First-principles data

| Crystal | Space group | System | Functional | Remark | net magnetic moment μ [μB/atom] |
|---|---|---|---|---|---|
| triclinic vanadium tin selenide VSnSe4 | P-1 | - | r2SCAN+D3(BJ) | - | 0.19 |
| trigonal neodymium aluminum germanide NdAl2Ge2 | P-3m1 | - | TM | - | 0.70 |
| Fe4Pt3Pd2 | C2/m | (001) surface, 7.7 Å film | r2SCAN+rVV10 | - | 1.69 |
| hexagonal ScFe5 intermetallic | P6/mmm | - | TASK | - | 1.91 |
| tetragonal Co2Fe intermetallic | I4/mcm | (101) face, film thickness 6.8 Å | GGA-PBEsol | - | 1.99 |
| hexagonal lanthanum cobalt antimonide La3Co3Sb(0001) surface | P63/m | film thickness 4.2 Å | GGA-PBEsol | - | 0.00 |
| orthorhombic UPb2 intermetallic | Cmmm | (100) face, film thickness 9.0 Å | HLE17 | doubtful | 0.03 |
| Co3PtNi2 | P3m1 | (11-20) surface, 7.7 Å film | HSE06 hybrid DFT | - | 1.35 |
| tetragonal europium titanium oxide Eu2Ti2O5 | P4/mmm | - | GGA-PBEsol | - | 1.52 |
| cesium lithium iron chloride Cs2LiFeCl6 | - | film, in (110) orientation,, thickness ~14 Å, Br replacing the outermost Cl atoms | DFT-LDA | - | 0.48 |
| orthorhombic manganese osmium germanide Mn4OsGe | Cmmm | - | r2SCAN meta-GGA | - | 2.30 |
| monoclinic lithium iron tin oxide LiFeSn2O6(001) surface | C2/c | film thickness 5.5 Å | r2SCAN meta-GGA | not the ground state | 0.50 |
| monoclinic CuC4N2H4Cl2 | C2/m | two-dimensional (2D) nanosheet, 3-layer stack | BEEF-vdW | - | 0.08 |
| cubic europium ruthenium hydride Eu2RuH6(110) surface | Fm-3m | film thickness 7.8 Å | HSE06 hybrid DFT | - | 1.56 |
| Ir3Co | Imm2 | (100) surface, 5.4 Å film | HSE06 hybrid DFT | - | 1.02 |
| tetragonal CoPdNi2 intermetallic | P4/mmm | (110) face, film thickness 5.4 Å | r2SCAN meta-GGA | - | 1.00 |